Q: What does GGA-PBEsol give for the (110) surface of MgPdAu6 [Fmmm] (4.7 Å film)?
A: The vacuum work function is 5.2 eV.

Q: What does DFT-LDA give for a (10-10) slab of Bi2AsTe [R-3m] (slab thickness = 3.9 Å)?
A: The vacuum work function is 4.7 eV.

Q: What does HSE give for a (100) slab of HfPt2Si2 [I4/mmm] (slab thickness = 7.9 Å)?
A: The vacuum work function is 4.8 eV.

Q: What does DFT-LDA give for a (100) slab of Ta2InSe2S2 [Imm2] (slab thickness = 5.1 Å) (remark: doubtful)?
A: The vacuum work function is 4.6 eV.